DFT results

Formula & Case & Functional & Lowest principal value of the elastic dipole (positive if it expands the crystal) (charge +1, Fermi level at the valence band top) [eV] & Middle principal value of the elastic dipole (positive if it expands the crystal) (charge +1, Fermi level at the valence band top) [eV] & Highest principal value of the elastic dipole (positive if it expands the crystal) (charge +1, Fermi level at the valence band top) [eV] \\
\hline
indium(III) phosphide (InP) & P self-interstitial (P_i), ground-state configuration in each charge state & DD-r2SCAN & 3.8 & 9.4 & 17.0 \\